Computed values

Mg3N8Si3Y2 (Pm, monoclinic), Al on the Si site (Al_Si) (site 2 of 2), 1 in 6 / vdW-DF2 / net spin moment of the cell: 1 μB / largest spin moment on one atom: 0.213 μB
O6RhScSr3 (R-3c, rhombohedral), In on the Sr site (In_Sr), 1 in 12 / PBEsol / net spin moment of the cell: 0.987 μB / largest spin moment on one atom: 0.187 μB
Na3InCl6 (R-3), Se substituting for Cl, 1 in 18 / SCAN / net spin moment of the cell: 1 μB / largest spin moment on one atom: 0.545 μB
La3O6Sc (Cmc21, orthorhombic), H on the O site (H_O) (site 1 of 4), 1 in 24 / RS-DDH / net spin moment of the cell: 1 μB / largest spin moment on one atom: 0.142 μB
TaRuFeAl (F-43m), neutral Al-on-Fe antisite, 32-atom cell / TASK (remark: doubtful) / net spin moment of the cell: 1.001 μB / largest spin moment on one atom: 0.985 μB
LiNbO3-type ZnGeO3 (R3c), Ni substituting for Zn, 1 in 8 / r2SCAN+rVV10 / net spin moment of the cell: 2 μB / largest spin moment on one atom: 1.666 μB
K2CaMgAs2 (P-4m2), Sn substituting for As, 1 in 8 / r2SCAN / net spin moment of the cell: 1 μB / largest spin moment on one atom: 0.374 μB
Sr2MnPt7P3 (F222), S substituting for P (4-fold site), 1 in 6 / HSE06 / net spin moment of the cell: 10.55 μB / largest spin moment on one atom: 4.505 μB
hexagonal LiO, Ge on the Li site (Ge_Li) (site 2 of 2), 1 in 16 / PBEsol / net spin moment of the cell: 3 μB / largest spin moment on one atom: 0.305 μB
Na2UTe2O10 (C2/m), neutral Na interstitial, 30-atom cell / PBEsol (remark: doubtful) / net spin moment of the cell: 0.297 μB / largest spin moment on one atom: 0.099 μB
ecandrewsite (O3TiZn), Mg on the Ti site (Mg_Ti), 1 in 8 / PBEsol (remark: doubtful: the moment doesn't fit the electron count, so bands are partly filled on this k-mesh) / net spin moment of the cell: 1.716 μB / largest spin moment on one atom: 0.157 μB
ordered GaSe0.25S0.75 (C2/m, monoclinic), Pb on the Ga site (Pb_Ga) (site 4 of 4), 1 in 24 / LDA (remark: doubtful) / net spin moment of the cell: 0.000 μB / largest spin moment on one atom: 0.000 μB
tetragonal O3SrTi, F on the O site (F_O) (6-fold site), 1 in 24 / PBEsol (remark: doubtful) / net spin moment of the cell: 0.418 μB / largest spin moment on one atom: 0.054 μB
K3BP2 (C2/c), neutral P vacancy, 24-atom cell / WC / net spin moment of the cell: 1 μB / largest spin moment on one atom: 0.274 μB
inverse spinel NiFe2O4 (Imma), Co substituting for Ni, 1 in 4 / r2SCAN / net spin moment of the cell: 45 μB / largest spin moment on one atom: 4.004 μB
Si (Ia-3, cubic), substitutional Ga (Ga_Si), 1 in 64 / LDA (remark: doubtful) / net spin moment of the cell: 0.010 μB / largest spin moment on one atom: 0.002 μB